Simulation summary

CaLa2ScSe4 (P2/m)
functional: r²SCAN+rVV10
single-crystal elastic constant C44: 59.8 GPa
single-crystal elastic constant C55: 59.9 GPa
single-crystal elastic constant C66: 41.6 GPa
single-crystal elastic constant C15: -24.1 GPa
single-crystal elastic constant C25: 25.4 GPa
single-crystal elastic constant C35: -1.1 GPa

Y2Sc (R3m)
functional: r2SCAN meta-GGA
site-projected magnetic moment of Sc: 0.40 μ_B

Ca3Pt3Zn (Cmcm)
functional: r2SCAN meta-GGA
D(EF) with spin-orbit interaction: 0.35 per eV per atom
E_coh with spin-orbit coupling: 4.23 eV/atom

SrMg2O3 (Immm)
functional: r2SCAN meta-GGA
2p-projected electron count per O site in the occupied bands: 5.5
centroid of the occupied O 2p PDOS (E_VBM = 0): -1.71 eV